At the GGA-PBEsol level, CaAuN (space group P42/mmc) shows a volume per atom of 17.1 Å3/atom.